{"compound": "reaction Cu(Me-amd)* → Cu* + Me-amd* on Al-terminated θ-CuAl2(001) precovered with 2.2 Me-amd per nm²", "system": "1.83 nm² cell, Me-amd: N,N'-dimethylacetamidinate", "method": "r2SCAN+rVV10//rev-vdW-DF2", "remark": "the same calculation in rev-vdW-DF2 missed its lab check on clean surfaces' barriers; the layer has a lower arrangement that the search missed; the saddle has no imaginary mode on a rigid slab; the surface itself rearranges; any barrier to entering the layer is left out", "transition-state energy referenced to the vapour-phase reactant [eV]": -4.72}
{"compound": "F-terminated m-HfO₂(1̄11) (18.3 F nm⁻²)", "system": "O atom (bonded to C) of intact adsorbed CoCp(CO)2, coverage 0.76 per nm²", "method": "r2SCAN ΔSCF on r2SCAN+rVV10 geometries", "remark": "not checked against measurements; the surface is metastable, as it has a lower form; a bond of the surface opens", "core-level O 1s binding-energy shift (relative to O bonded to C in gaseous CoCp(CO)2) [eV]": 0.38, "initial-state part of the O 1s shift (relative to O bonded to C in gaseous CoCp(CO)2) [eV]": 1.16, "final-state (screening) part of the O 1s shift (relative to O bonded to C in gaseous CoCp(CO)2) [eV]": -0.78}
{"compound": "PtSSe(S-Pt-Se)/PtSe₂ in AbC CbA stacking, PtSSe on top and its atoms listed from the bottom", "system": "sites lettered from the bottom, anions in capitals, strained to a common lattice", "method": "r2SCAN+rVV10", "remark": "not checked against measurements", "total energy relative to the AbC AcB stacking [meV per unit cell]": 107.86, "vdW gap d_vdW (atomic plane to atomic plane) [angstrom]": 3.782, "Δφ (electrostatic potential in vacuum, above minus below) [mV]": 640.5}
{"compound": "4H-silicon carbide", "system": "F-S pair (Fᵢ–S_C), 4H polytype, charge 0, spin 1/2, on the hexagonal site of C, about Cs symmetry, nucleus: F with 3 Si at 1.88 to 1.95 Å, part of the defect, 4.38 Å from the atom with the most spin", "method": "HSE06", "remark": "probably depends on the cell's size", "local spin population from Voronoi analysis [electrons]": 0.004, "p-orbital spin population in the atom's PAW sphere [electrons]": 0.001}